{"compound": "Mo", "space_group": "Im-3m", "system": "randomly placed Zr atoms on Mo sites, 3.0 per 100 lattice sites, atoms at rest, averaged over directions", "method": "LDA + Kubo-Greenwood on PBEsol geometries", "residual resistivity [μΩ cm]": 3.6, "residual resistivity per defect concentration [μΩ cm per % of sites]": 1.2}
{"compound": "fluorine-terminated silicon (110) with one Si-F bond per top-layer atom", "system": "etch step (*Si)(*SiF)2SiF + H(g) → Si-H-Si, with the radical bridging the two atoms whose bond has parted (H• breaking the Si-Si chain bond), 1.25 nm² cell", "method": "r²SCAN+rVV10", "zero-point correction to the reaction energy (from the separated reactants to the product) [eV]": 0.16}
{"compound": "amorphous GaZnO_x (Ga/Zn = 2/1)", "system": "Ga atom (neighbours O at 1.81, 1.86 and 1.86 Å; H at 1.69 Å; nearest metal Ga at 3.01 Å; 1.69 Å from the defect) at an O vacancy holding one H (charge +1; as H on metal; the missing O was bonded to 3 Ga; nearest metals Ga at 1.8 Å, Ga at 1.9 Å, Ga at 2.8 Å, Ga at 3.5 Å and Ga at 3.7 Å)", "method": "HSE06 on r²SCAN geometries", "remark": "such values missed their lab check; a learned potential made the glass; includes a lasting rearrangement of the glass", "quadrupole coupling C_Q of ⁷¹Ga [MHz]": -14.3, "field-gradient asymmetry η": 0.30}
{"compound": "3C-GaP", "system": "Si-for-Ga substitution adjacent to H at an interstitial site (Si_Ga–Hᵢ), charge +1, spin 1/2, about C3v symmetry, nucleus: H with 1 P at 1.62 Å and 1 Si at 1.63 Å, part of the defect, 1.62 Å from the atom with the most spin", "method": "DD-PBE0 on HSE06 geometries", "remark": "this charge is never the stable one", "isotropic ¹H hyperfine coupling a [MHz]": -53.8, "axial ¹H hyperfine coupling b (A∥ = a + 2b) [MHz]": 25.5, "net spin on the atom (in its Voronoi cell) [electrons]": 0.146}
{"compound": "hydroxylated w-ZnO(0001) with a bridging OH coverage of 5.6 nm⁻²", "system": "F atom (bonded to 2 Zn of the surface) of reacted NF3 (split into NO (with O from the slab, on O) and 3 × F (on Zn)), coverage 0.92 per nm²", "method": "PBEsol ΔSCF on r²SCAN+rVV10 geometries", "remark": "its lab check passed, but had no case like this; the slab has an unscreened polarization field; the slab's own field lowers the top's lines by roughly 0.2 eV against the substrate's; other products may be lower", "core-level F 1s binding energy (from the vacuum level of the adsorbate-free surface, calibrated to one measured line) [eV]": 686.67}
{"compound": "Ta₂C", "space_group": "P-3m1", "system": "F interstitial migration, in the fastest direction, within the (001) plane", "method": "PBEsol + harmonic transition-state theory on rescaled r²SCAN geometries and vibrations", "remark": "not checked against measurements; one saddle of the network is mostly a move of host atoms, with an assumed prefactor", "log10 of the diffusivity in m²/s (100 °C)": -28.9, "log10 of the diffusivity in m²/s (400 °C)": -18.7, "log10 of the diffusivity in m²/s (800 °C)": -14.1, "activation energy of diffusion (Arrhenius slope at 400 °C) [eV]": 1.68, "log10 of the diffusion prefactor D0 in m²/s (400 °C)": -6.2}
{"compound": "a shorted capacitor of polar (Pca21) Hf0.5Zr0.5O2 (001) between W(110) electrodes", "system": "8 cation planes thick, ordered alloy, bcc W strained to fit the film, abrupt single-domain model, polarization counted from cubic fluorite, with Ti in place of the metal of the electrode's first plane at its top interface, polarized toward the top interface, planes counted from the interface that the polarization points away from", "method": "r²SCAN+rVV10", "remark": "not checked against measurements", "density of states at the Fermi level in cation plane 7 [per eV per cation]": 0.11, "density of states at the Fermi level in cation plane 8 [per eV per cation]": 0.45}
{"compound": "Ta₂O₅ (amorphous, 4.7 surface OH per nm²)", "system": "surface O atom (bonded to 2 Ta, and to Zr of the adsorbate; 1.7 Å below the adsorbate-free surface's top heavy atom) beside the adsorbed product of the step O-Zr(NMe2)3* + H2O → O-Zr(NMe2)2(OH)* + HNMe2 (earlier: Zr(NMe2)4 binds at O-H and loses NMe2 as HNMe2), coverage 0.79 per nm²", "method": "HSE06 ΔSCF on r²SCAN+rVV10 geometries", "remark": "its lab check passed, but had no case like this; one small patch, and a learned potential made the glass; the surface is metastable, as it has a lower form; one NMe2 had taken a further hydrogen beforehand, which the equation doesn't show; the product may have lower forms", "core-level O 1s binding energy (from the vacuum level of the adsorbate-free surface, calibrated to one measured line) [eV]": 535.25, "core-level O 1s binding-energy shift (relative to the substrate's own line) [eV]": -0.07}
{"compound": "individual Ta adatom on Rh(111) at +3% (tensile) in-plane biaxial strain", "method": "transition-state theory on r²SCAN+rVV10 with PBEsol's prefactor", "remark": "not checked against measurements; the slab's magnetism may be an artefact", "rate per path of hopping in the easiest direction (25 °C) [s⁻¹]": 210000, "rate per path of hopping in the easiest direction (100 °C) [s⁻¹]": 5.4e+06, "rate per path of hopping in the easiest direction (250 °C) [s⁻¹]": 2.2e+08, "rate per path of hopping in the easiest direction (400 °C) [s⁻¹]": 1.7e+09}
{"compound": "adsorbate-free Co (0001) facet", "system": "C atom (in CH3; bonded to 3 H, and to 3 Co of the surface) of the adsorbed product of the step AlMe3 → AlMe2* + Me*, coverage 1.19 per nm²", "method": "PBEsol ΔSCF on r²SCAN+rVV10 geometries", "remark": "not checked against measurements; the product may have lower forms", "core-level C 1s binding-energy shift (relative to C bonded to 3 H and Al in gaseous AlMe3, after adding the adsorbate-free surface's work function) [eV]": -0.53}
{"compound": "aqueous [Ce(C4H4O6)(OH)(H2O)4]⁺", "system": "dodecahedral, singlet, ligand bound by 1 alcohol OH and 2 carboxyl O, protonated at alcohol O and coordinated alcohol O; ligand, in any protonation state: L-tartrate", "method": "ωB97M-V/SMD//B3LYP-D4 with no outer waters", "HOMO energy [eV]": -10.010, "LUMO energy (may be a diffuse state) [eV]": -1.888, "continuum solvation energy [kJ/mol]": -543.9, "dipole moment (about the center of mass) [D]": 27.33}
{"compound": "ZnInGaO₄", "space_group": "R3m", "system": "Cr-for-Zn substitution (Cr_Zn), ordered model, charge +2, 2 unpaired electrons, no free-carrier scattering, 1e20 defects/cm³", "method": "PBEsol (partly with r²SCAN force constants) + T-matrix and Boltzmann transport", "remark": "the same calculation in r2SCAN missed its lab check on dopants that give free carriers; the defect's scattering is probably a little low; leaves out scattering by the defect's spin or reorientation; the real, disordered material conducts heat much less well", "mean phonon-defect scattering rate (0.5 THz) [ns⁻¹]": 0.018, "mean phonon-defect scattering rate (1.5 THz) [ns⁻¹]": 3.7, "mean phonon-defect scattering rate (3 THz) [ns⁻¹]": 41}
{"compound": "an extra Rh atom in amorphous Ga2O3", "system": "Fermi level at mid-gap", "method": "r²SCAN+rVV10 on r²SCAN geometries", "remark": "not checked against measurements; a learned potential made the glass", "most stable charge state [e]": 2}
{"compound": "2H-AlN", "system": "Si-for-Al substitution adjacent to a vacant Al site (Si_Al–Va_Al), charge -1, spin 1/2, about C1 symmetry, nucleus: Si with 4 N at 1.68 to 1.81 Å, part of the defect, 5.02 Å from the atom with the most spin", "method": "HSE06", "remark": "the isotropic part lacks core polarization", "principal ²⁹Si hyperfine value (smallest in size) [MHz]": -0.18, "principal ²⁹Si hyperfine value (middle in size) [MHz]": -0.24, "principal ²⁹Si hyperfine value (largest in size) [MHz]": -0.66}
{"compound": "reaction Ru(Me-amd)2(CO)2* → Ru(Me-amd)(CO)2* + Me-amd* on Ru(0001) precovered with 1.9 Me-amd per nm²", "system": "1.59 nm² cell, Me-amd: N,N'-dimethylacetamidinate", "method": "harmonic transition-state theory on r²SCAN+rVV10//rev-vdW-DF2", "remark": "the same calculation in rev-vdW-DF2 missed its lab check on clean surfaces' barriers; may be too fast, as any rise to the separated fragments isn't counted", "log10 of the forward rate constant in s⁻¹ (200 °C)": 10.1, "log10 of the forward rate constant in s⁻¹ (300 °C)": 10.9, "log10 of the forward rate constant in s⁻¹ (400 °C)": 11.4, "log10 of the reaction probability per collision from the gas (300 °C, if the layer doesn't block it)": 0.0}
{"compound": "gaseous Hf(SiH3)(NMe2)3⁺", "system": "doublet, cation of: tris(dimethylamido)(silyl)hafnium", "method": "ωB97X-D3(BJ)", "zero-point energy [eV]": 7.426}